Calculated properties

orthorhombic AgFeO6Se2 (space group No. 33) by r2SCAN+U => 2p orbital population per O atom (occupied states) 5.0, barycentre of the filled part of the O 2p band referenced to the valence band edge Ev -3.36 eV